formula; symmetry; method; result
Y2Nb3Si4; P21/c; r2SCAN meta-GGA; "bare conduction-electron plasma energy Ep 2.38 eV; minimum unscreened ħω_p over polarizations 2.13 eV; energy of the lowest plasmon mode 17.70 eV; solar energy absorption of an opaque layer 48 %; luminous transmittance T_lum for a 10 nm thin film 26 %; hyperbolic window width 0.00 eV"
CuSnSbS4; Imma; r2SCAN meta-GGA; "avg. Bader vol. (Cu) 14.6 Å3; avg. Bader vol. (Sn) 15.7 Å3; avg. Bader vol. (Sb) 19.2 Å3; avg. Bader vol. (S) 25.8 Å3"